DFT results

According to transition-state theory on r²SCAN+rVV10 (no better than guessing on published processes), the initial uptake of MoOF4 with no inhibitor on bare Mo(110) vs. hydroxylated monoclinic ZrO<sub>2</sub>(-111) (4.5 bridging OH nm⁻²) (precursor pressure of 10 Pa) (remark: this method missed its lab check on sticking probabilities; first steps on ideal surfaces, not a film's selectivity; this approach missed its lab check on selectivity; uptake on Mo(110) may be too high; uptake on ZrO2 may be too high) has a log10 of the relative uptake rate on Mo(110) versus ZrO<sub>2</sub> at 250 °C of 0.0, a log10 of the relative uptake rate on Mo(110) versus ZrO<sub>2</sub> at 400 °C of 0.0 and a log10 of the relative uptake rate on Mo(110) versus ZrO<sub>2</sub> at 550 °C of 0.0.